[r2SCAN+rVV10] tetragonal ThSbTe in No. 129: stiffness coefficient c11 = 109 GPa, stiffness coefficient c12 = 66.8 GPa, stiffness coefficient c13 = 51.0 GPa, stiffness coefficient c33 = 128 GPa, stiffness coefficient c44 = 37.7 GPa, stiffness coefficient c66 = 52.8 GPa
[r²SCAN] tetragonal Zr-Mn-Rh-Zn compound ZrMnRh₄Zn₂ in No. 123: stiffness coefficient c11 = 300 GPa, stiffness coefficient c12 = 101 GPa, stiffness coefficient c13 = 159 GPa, stiffness coefficient c33 = 249 GPa, stiffness coefficient c44 = 101 GPa, stiffness coefficient c66 = 53.9 GPa